Calculated properties

* NbVMoFe (F-43m, cubic): r2SCAN magnetization 0.15 T, electron spin polarisation at εF 13 %
* K2TiSe3 (C2/c, monoclinic): r2SCAN+rVV10 Bader partial charge averaged over K sites 0.82 e, Bader partial charge averaged over Ti sites 1.70 e, Bader partial charge averaged over Se sites -1.11 e
* LiIn2AsSe2 (I-4m2): r2SCAN+rVV10 DOS effective mass md* of the conduction band 0.12 m₀, effective density of states in the conduction band at room temperature 1e+18 per cm³, energy separation between the two lowest conduction bands 1.72 eV, effective hole mass 0.63 m₀, mh* (DOS) 1.5 m₀, valence-band effective DOS at room temperature 4.7e+19 per cm³
* Na2ZnHf2Se6 (C2/m, monoclinic): r2SCAN+rVV10 distance between the nearest zinc and selenium atoms 2.62 Å, distance between the nearest hafnium and selenium atoms 2.66 Å, distance between the nearest sodium and selenium atoms 2.94 Å
* AmCm4O10 (R-3m): HSE06 calculated single-spin-channel band gap 5.43 eV
* BaMn2Fe4O11 (Cc, monoclinic): r2SCAN+U shifted to the HSE06 gap RI at 589 nm (13° from the c axis) 2.44, refractive index for 589 nm light polarised at an angle of 13° to the a-axis 2.60, index of refraction for b-polarized light (589 nm) 2.61
* LiY2Ti2O5S2 (Immm, orthorhombic): r2SCAN L* value 47, redness (a*) -1, CIELAB b* -8, CIELAB chroma C* 8
* Nb3V8In (P3m1): r2SCAN interband contribution to ε2 at 0.5 eV 116, interband contribution to ε2 at 0.75 eV 70, interband contribution to ε2 at 1 eV 54, interband contribution to ε2 at 1.25 eV 43, interband contribution to ε2 at 1.5 eV 35, interband contribution to ε2 at 2 eV 28
* Th(BH4)3 (Fm-3c, cubic): r2SCAN position of the reflectivity dip 560 nm, reflectance at the dip 0.0 %
* YbLu2Po4 (P2/m, monoclinic): r2SCAN+rVV10 abs. cross section per particle volume (small sphere in water, 400–700 nm) 7.1 μm²/μm³, abs. cross section per particle volume (small sphere in water, 700–1350 nm) 1.6 μm²/μm³
* La2NiIr4Ge3 (P-4m2): r2SCAN electronic density of states at the Fermi level N(EF) 0.49 per eV per atom
* TaNb14V (P4/mmm, tetragonal): r2SCAN electron occupation of the 5d subshell per tantalum atom 3.9, EF-referenced center of mass of the occupied Ta 5d partial DOS -1.68 eV, electron occupation of the 4d subshell per niobium atom 4.3, EF-referenced center of mass of the occupied Nb 4d partial DOS -1.68 eV, electron occupation of the 3d subshell per vanadium atom 3.7, EF-referenced center of mass of the occupied V 3d partial DOS -1.41 eV
* Fe3Cr2Sb(PO4)6 (P1, triclinic): r2SCAN+U average QTAIM atomic volume of Fe 7.5 Å^3, average QTAIM atomic volume of Cr 11.9 Å^3, average QTAIM atomic volume of Sb 8.7 Å^3, average QTAIM atomic volume of P 2.8 Å^3, average QTAIM atomic volume of O 15.3 Å^3
* plutonyl sulfate (P21/c, monoclinic): r2SCAN Pu atomic magnetic moment μ(Pu) 1.62 μB
* Cs3KCa2F9 (P-3m1, trigonal): HSE06 maximum absolute site-projected moment within F spheres 0.16 μB
* La2I5Cl (Pm): r2SCAN+rVV10 hole effective mass mh* at 7° from the (001) normal 0.89 m₀, mh* (∥ b) 1.5 m₀, effective mass of holes at 7° to the a-axis 2.9 m₀